Simulation summary

- La4AlSiNO8 (P21/c): HSE06 electron effective mass 0.60 m0